Computed values

## single Fe atom on freestanding 1H-MoS2 monolayer with one S vacancy in the top S layer, adsorbed from above
r2SCAN+rVV10 results
remark: this method missed its lab check
height above the sheet's mid-plane: 1.81 Å

## one sodium atom on an unsupported 1H-WSe2 monolayer with two neighbouring selenium vacancies on the upper side, as adsorbed, bottom-side approach
r2SCAN+rVV10 results
remark: this method missed its lab check
height above the sheet's mid-plane: -3.80 Å